Calculations on La4MnFe3Si4 (I-42m, No. 121) with GGA-PBE (remark: doubtful: it includes the strain energy of another functional's geometry) yield an enthalpy of mixing ΔH_mix from the P4/nmm end members LaFeSi and LaMnSi of 7.756 meV atom⁻¹.